When Fe2PdPtNi4 (Pmm2) (superlattice with a 1 + 1 repeat) is calculated with LAK, the magnetic moment is 1.3 μB/atom. We ran MS2 on a 2D sheet of GeSb2S4 (remark: doubtful: it includes the strain energy of another functional's geometry) and found that its formation energy is -0.2 eV/atom. When Sr2TaSnO6 (P4/mmm) is calculated with DFT (LDA), the density of states within about 0.4 eV of the Fermi level is 0.246 states/eV per atom. We ran DFT (LDA) on LaThZn4 (Pmmm) (1 + 1 superlattice) (remark: doubtful: it includes the strain energy of another functional's geometry) and found that its formation energy is -0.3 eV/atom. When TaWSe2S2 (P-6m2) (superlattice with a 2 + 2 repeat) is calculated with PBE+D3(BJ) (remark: doubtful), the density of states within about 0.4 eV of the Fermi level is 0.385 states/eV per atom. When a 2D sheet of TaSe2 is calculated with r²SCAN+rVV10, the work function is 5.6 eV. When SnCdSeS (P3m1) (superlattice with a 3 + 3 repeat) is calculated with DFT-PBEsol, the formation energy is -0.5 eV/atom. We ran DFT-PBE on Fe2NiPtB4 (Pm) (superlattice with a 2 + 2 repeat) (remark: doubtful: it includes the strain energy of another functional's geometry) and found that its formation energy is -0.2 eV/atom. We ran HSEsol on a 2D sheet of InSe (bilayer, parallel stacking, Se over Se) and found that its calculated smallest direct gap is 1.952 eV. We ran DFT (r2SCAN) on a sheet of InTe (two layers, parallel, Te over Te) and found that its ionization potential is 5.4 eV. When Li2CuHgSb2 (P3m1) (2 + 2 superlattice) is calculated with DFT-PBEsol, the density is 7.093 g/cm³, the mean distance to the nearest neighbour is 2.717 Å, the lattice constant a is 4.403 Å, the lattice constant c is 14.55 Å, the mean distance from Hg to its 7 nearest neighbours is 2.824 Å and the mean distance from Cu to its 7 nearest neighbours is 2.672 Å. When a 2D sheet of WSTe is calculated with PBE+D3(BJ), the formation energy is -0.3 eV/atom. When Ru4Zn2SnGe (P4/mmm) (1 + 1 superlattice) is calculated with DFT-PBEsol, the formation energy is -0.1 eV/atom. When cubic BaSnO3 (Pm-3m) is calculated with DFT-PBE, the electron effective mass is 0.13 m_e. In experiments on BaSnO3 (cubic perovskite, Pm-3m), the electron mass is 0.36 m_e (film, 7.6e+20 carriers per cm³, degenerate n-type). When In2Al2SbAs2P (Pmm2) (superlattice with a 2 + 2 repeat) is calculated with DFT-PBE (remark: doubtful: the gap is so narrow that the bands may be inverted), the hole mass (harmonic mean over directions) is 0.102 m_e. When a sheet of ScSbSeTe2 (two layers, parallel, Te over Se) is calculated with PBE+D3(BJ), the lattice constant a is 4.058 Å, the mean distance to the nearest neighbour is 2.874 Å, the height between the outermost atoms is 16.74 Å and the spacing of the two layers' centres is 9.850 Å. We ran DFT-PBEsol on TaNb5C6 (P-62m) and found that its formation energy is -0.5 eV/atom. When MgScAu6 (P-3m1) (superlattice with a 2 + 2 repeat) is calculated with MACE-MPA-0 (machine-learned potential), the volume is 18 Å³/atom. When a 2D sheet of PtS2 (bilayer, parallel stacking, S over S) is calculated with DFT-PBE, the electron affinity is 4.7 eV. We ran DFT (r2SCAN) on NbMoSSeTe2 (P3m1) (superlattice with a 1 + 1 repeat) (remark: doubtful) and found that its density of states within about 0.4 eV of the Fermi level is 0.432 states/eV per atom. When FeCoPt2B4 (Pm) is calculated with DFT (LDA), the density of states within about 0.4 eV of the Fermi level is 0.311 states/eV per atom. We ran DFT-PBEsol on ferroelectric LiTaO3 (R3c) (remark: doubtful) and found that its hole mass (harmonic mean over directions) is 1.861 m_e. When Fe2CoNiB4 (Pm) (superlattice with a 1 + 1 repeat) is calculated with TPSS, the density of states within about 0.4 eV of the Fermi level is 0.535 states/eV per atom and the largest spin moment on one atom is 0.957 μB. When Cs2SnGeI4Br2 (Pmmm) (superlattice with a 1 + 1 repeat) is calculated with PET-OMat-S (machine-learned potential), the volume is 43 Å³/atom. When a 2D sheet of SnS2 (bilayer, one layer rotated by 180°, S directly above Sn) is calculated with HSEsol, the ionization potential is 7.4 eV. When MgZnTe2 (P-4m2) is calculated with HSE06@PBE, the calculated band gap is 2.4 eV. We ran r²SCAN+D3(BJ) on a 2D sheet of GaS (bilayer, one layer rotated by 180°, S directly above Ga) and found that its calculated smallest direct gap is 2.800 eV. We ran DFT-PBE on InGaPSb (P3m1) and found that its formation energy is -0.2 eV/atom. We ran r²SCAN+D3(BJ) on a 2D sheet of GaCBr (bilayer, parallel stacking, Br over Ga) and found that its calculated band gap is 0.0 eV. We ran DFT-PBE on HfTiCN (C2/m) (1 + 1 superlattice) and found that its mean distance from N to its 6 nearest neighbours is 2.245 Å and its mean distance from C to its 6 nearest neighbours is 2.218 Å. We ran DFT (r2SCAN) on Sn2Pb2Se2TeS (P4/mmm) (superlattice with a 2 + 2 repeat) and found that its volume is 29 Å³/atom. When Ga2Al2SiCO2 (P3m1) (2 + 2 superlattice) is calculated with DFT-PBEsol, the formation energy is -0.6 eV/atom.